| Formula | Case | Method | Remark | Initial-state Zn 1s binding-energy shift (relative to its element's mean in the defect-free film) [eV] | Initial-state Zn 1s binding-energy shift (relative to the same atom without the defect) [eV] |
|---|---|---|---|---|---|
| a-InGaZnO4 (cooling rate 3 K/ps) | Zn atom (bonded to 4 O; 2.07 Å from the defect) at an O vacancy (charge +2; the missing O was bonded to 1 In, 1 Ga and 2 Zn; nearest metals Zn at 2.1 Å, Zn at 2.3 Å, In at 2.5 Å, Zn at 3.0 Å and Ga at 3.1 Å) | DFT (r2SCAN) | not checked against measurements; a learned potential made the glass; includes a lasting rearrangement of the glass; without the cell's charged background, about 0.2 eV higher per unit of positive charge; with the core hole its sign may differ | 0.70 | 0.40 |